First-principles data

At the r2SCAN level, a neutral nitrogen monovacancy (V_{N}) in ZrScN2 (#123) (Wyckoff position 1b (0, 0, 0.5), in the N-rich limit) shows a unrelaxed formation energy of 4.48 eV and a change of net moment of 0.0 μB.
According to r2SCAN, a neutral indium monovacancy (V_{In}) in InAg5Ba (#62) (In-rich conditions) (remark: ends as Ag on In's site beside a vacancy of Ag) has a unrelaxed formation energy of 1.67 eV and a change of net moment of 0.0 μB.
According to r2SCAN, a neutral S vacancy in Ta3S5 (P1) (site 1a at 0.9 0.55 0.3, S-rich) has a unrelaxed formation energy of 3.44 eV and a change of net moment of 0.0 μB.
According to r2SCAN, a neutral selenium monovacancy (V_{Se}) in Zn4Se3S (#215) (Se-rich conditions) has a unrelaxed formation energy of 4.56 eV and a change of net moment of 0.0 μB.